DFT results

We ran DFT-PBEsol on ZnSn3Te4 (P4/mmm) and found that its electronic density of states near the Fermi level (within about 0.4 eV) is 0.244 states/eV per atom.

When Re substituting for Mn in Y2MnNi4P3 (P-4m2) (1 in 4) is calculated with DFT-HSE06, the electronic density of states near the Fermi level (within about 0.4 eV) is 0.373 states/eV per atom, the degree of spin polarisation around E_F is 4.68 %, the cell spin magnetic moment is 13.39 μ_B and the maximum atom-resolved spin moment is 4.097 μ_B.

We ran DFT-HSE06 on a vanadium-on-Ti substitution in TiNbSi₂As₂ (P4mm) (1 in 4) and found that its electronic density of states near the Fermi level (within about 0.4 eV) is 0.225 states/eV per atom.

We ran mBEEF on a neutral B interstitial in Y6BiSe5 (C2/m) (36-atom cell) and found that its electronic density of states near the Fermi level (within about 0.4 eV) is 0.407 states/eV per atom.